intermetallic La$_{12}$Co$_5$Pt (space group No. 12); r2SCAN+rVV10; platinum electric field gradient (V$_{zz}$) -11.1 ×10²¹ V/m²; EFG asymmetry parameter η at the Pt site 0.06
Rh4Ir4Pt5 (space group I4/m), 193Ir Mössbauer spectrum; r²SCAN; quadrupole splitting (QS) at the Ir site -0.16 mm/s; iridium electric field gradient (V$_{zz}$) -0.97 ×10²¹ V/m²; EFG asymmetry parameter η at the Ir site 0.53
strontium copper gold germanide Sr$_2$Cu$_4$AuGe$_3$ (space group No. 115), 197Au Mössbauer spectrum; r²SCAN; quadrupole splitting (QS) at the Au site 2.05 mm/s; gold electric field gradient (V$_{zz}$) 19.3 ×10²¹ V/m²; EFG asymmetry parameter η at the Au site 0.00
Sb(0001)/Si-terminated RuSi(111) stack; r2SCAN+rVV10; W$_{adh}$ (upper limit 2 × metal surface energy) 0.43 J m⁻²
InVO4 (space group Cmcm), on the r2SCAN structure; G0W0 from r2SCAN, plus r2SCAN's shift by spin-orbit coupling; calculated energy band gap 5.18 eV
Sr$_2$Ge$_3$O$_8$ (space group No. 12), interstitial Ge, Δμ at the growth limit of lowest defect ΔH$_f$; r2SCAN with HSE06 band edges; defect formation energy with E$_F$ halfway between the VBM and CBM 1.12 eV
SrAu2P (space group I-4m2), 197Au Mössbauer spectrum; r²SCAN; quadrupole splitting (QS) at the Au site 5.12 mm/s; gold electric field gradient (V$_{zz}$) 45.9 ×10²¹ V/m²; EFG asymmetry parameter η at the Au site 0.56
intermetallic Sc$_5$Co$_2$PdIn$_2$ (space group No. 127); r²SCAN; energy of the most stable non-altermagnetic spin configuration with respect to the most stable altermagnetic one 0.6 meV per magnetic atom
tetragonal ZrMnCo₂Ir₂Al₂ (space group P4̄m2); r²SCAN; iridium electric field gradient (V$_{zz}$) -6.39 ×10²¹ V/m²; EFG asymmetry parameter η at the Ir site 0.59; magnitude of e²qQ/h at the Ir site 126 MHz; highest Ir NQR frequency 66.6 MHz
Bi$_2$Ge$_3$S$_6$ (space group No. 12), conduction-band electrons; HSE06+SOC; maximum power factor divided by relaxation time at 300 K 4.2 ×10¹⁰ W/(m K² s); maximum power factor divided by relaxation time at 600 K 9.0 ×10¹⁰ W/(m K² s); maximum power factor divided by relaxation time at 900 K 16 ×10¹⁰ W/(m K² s)
lukkulaisvaaraite (Ag$_2$Pd$_{14}$Te$_9$); r²SCAN; lowest plasmon frequency 16.09 eV; width of the hyperbolic region 0.00 eV
In$_{0.125}$Al$_{0.4375}$Ga$_{0.4375}$N–In$_{0.1875}$Al$_{0.8125}$N heterointerface on GaN(0001); HSE06+SOC (remark: the electron barrier from the first layer into the second missed its lab check); calculated band gap E$_g$ of In$_{0.1875}$Al$_{0.8125}$N 3.908 eV